Calculated properties

Compound  Space group  Case  Method  Remark  Result
cubic ZnPtHfMg  #216  -  WC  -  lowest zone-centre optic mode frequency (negative when imaginary) 99.32 1/cm
Ti6Sn2O  Fm-3m  -  PET-OMat-S (machine-learned potential)  without LO-TO splitting  highest-frequency Γ mode without LO–TO splitting 420 1/cm
rhombohedral BiOsBa2O6  #148  under uniaxial strain of -0.75% in the [1-100] direction  SOGGA  not the ground state  maximum local spin moment 1.980 μ_B
cubic Sr3PBr3  #221  at the lattice parameters of Ca3PBr3  DFT-r2SCAN  without LO-TO splitting  highest-frequency Γ mode without LO–TO splitting 253 1/cm
Cd2Be4S5Se  R3m  -  PBE0  -  bulk modulus B 76 GPa
orthorhombic CuCsSe  #63  under uniaxial strain of -2.4% in the [100] direction  DFT-PBEsol  -  calculated minimum vertical band gap 1.468 eV
hexagonal TlKSi  #187  -  GAM  without LO-TO splitting  highest-frequency Γ mode without LO–TO splitting 261 1/cm
Fr2TlGaCl6  Fm-3m  -  r2SCAN+SOC  -  directionally averaged hole effective mass (harmonic mean) 0.759 m₀
monoclinic Mo5Ti  #10  -  DFT-PBEsol  -  density of states within about 0.4 eV of the Fermi energy 0.522 states/eV per atom
trigonal Lu2O2Te  #164  (10-10) plane strained biaxially by +1%  DD-RSH-CAM+SOC  -  calculated minimum vertical band gap 1.028 eV
hexagonal GaTiB  #187  -  DFT-PBEsol  -  atomic volume 12 Å3/atom
monoclinic SnPbMg2S4  #10  -  DFT-r2SCAN  doubtful  conduction-band effective mass 0.33 m₀
tetragonal Ge  #139  -  rSCAN  -  density of states within about 0.2 eV of the Fermi energy 0.441 states/eV per atom; mean carrier speed at the Fermi energy 16.56 10⁵ m/s
Nb3WMo4  P4/mmm  -  HISS  -  calculated band gap Eg 0.0 eV
In4GaAlP6  P3m1  -  DFT-r2SCAN  without LO-TO splitting  highest-frequency Γ mode without LO–TO splitting 440 1/cm
rhombohedral Cu2AgSr  #166  -  DFT-PBEsol  without LO-TO splitting  highest-frequency Γ mode without LO–TO splitting 211 1/cm